Calculated properties

When an ordered monolayer of the thiol C18H38S (R-SH → RS* + ½ H2, R = octadecyl) on theta-TaN(0001) terminated by Ta (2-molecule cell, 3.84 molecules/nm²) is calculated with rev-vdW-DF2 (remark: this kind of calculation missed its lab check; such tilts were far too large), the average angle between the molecular tails and the surface normal is 49 °.
We ran rev-vdW-DF2 on an ordered monolayer of the sulfonic acid C6H6O3S (R-SO3H → RSO3* + H*, R = phenyl, H* on a surface anion) on clean RuO2(110) surface (2-molecule cell, 5.1 molecules/nm²) (remark: this kind of calculation missed its lab check; r2SCAN+rVV10's magnetism here may be an artefact; such tilts were far too large; not every molecule is bonded to the surface; without spin, though the layer may be magnetic) and found that its average angle between the molecular tails and the surface normal is 49.5 °.
When an ordered monolayer of the carboxylic acid C13H10O2 (R-COOH → RCOO* + ½ H2, R = biphenyl-4-yl) on clean Ir(111) (2-molecule cell, 5.24 molecules/nm²) is calculated with rev-vdW-DF2 (remark: this kind of calculation missed its lab check; such tilts were far too large), the average angle between the molecular tails and the surface normal is 6 °.
We ran rev-vdW-DF2 on an ordered monolayer of the phosphonic acid C11H26NO3P (R-PO(OH)2 → RPO3H* + H*, R = 11-aminoundecyl, H* on a surface anion) on bare (101) surface of anatase TiO2 (2-molecule cell, 3.45 molecules/nm²) (remark: this kind of calculation missed its lab check; such tilts were far too large) and found that its average angle between the molecular tails and the surface normal is 52.5 °.